Calculated properties

clean NiSi(010) (Pnma setting, b the shortest axis), surface Ni atom (bonded to H and 4 Si, and to Si of the adsorbate; 0.2 Å above the adsorbate-free surface's top heavy atom) beside intact adsorbed SiH2(NMe2)2, 0.89 nm⁻² coverage
functional: RPBE ΔSCF on r2SCAN+rVV10 geometries
remark: its lab check passed, but had no case like this; the thin slab distorts; the surface is metastable, as it has a lower form; its calibration, in a metal, may not carry over
core-level Ni 2p3/2 binding energy (from the Fermi level, calibrated to one measured line): 853.64 eV

ZnInGaO4 (IGZO) (R3m, rhombohedral), Cr_Ga, ordered configuration, +1 charge state, 2 unpaired spins, carrier scattering excluded, defect density 1e20 cm⁻³
functional: HSE06 (partly with r2SCAN force constants) + T-matrix and Boltzmann transport
remark: the same calculation in r2SCAN missed its lab check on dopants that give free carriers; leaves out scattering by the defect's spin or reorientation; the real, disordered material conducts heat much less well
mean phonon-defect scattering rate from the mass change alone (0.5 THz): 0.00034 ns⁻¹
mean phonon-defect scattering rate from the mass change alone (1 THz): 0.0053 ns⁻¹
mean phonon-defect scattering rate from the mass change alone (1.5 THz): 0.027 ns⁻¹
mean phonon-defect scattering rate from the mass change alone (2 THz): 0.081 ns⁻¹
mean phonon-defect scattering rate from the mass change alone (3 THz): 0.13 ns⁻¹
mean phonon-defect scattering rate from the mass change alone (4 THz): 0.83 ns⁻¹

4H-carborundum, Pt_i, total spin moment of 1 μB in the +1 charge state and 0 μB in the 0 charge state
functional: r2SCAN meta-GGA
remark: such values missed their lab check
emission width at 0 K (electron capture at charge +1): 0.39 eV

bare Cu(111), reaction HfI4 → HfI4* (between the inhibitors) at a full inhibitor layer of acetylacetone (enol) (bound by Hacac → C5H7O2* + ½ H2; 2.7 per nm²), 1.48 nm² cell
functional: r2SCAN+rVV10
remark: not checked against measurements; the inhibitors move aside, over an unknown barrier; the top may be a constrained point on the way into the layer
transition-state energy (relative to the separated reactants): -0.34 eV
activation barrier (from the adsorbed state): 0.17 eV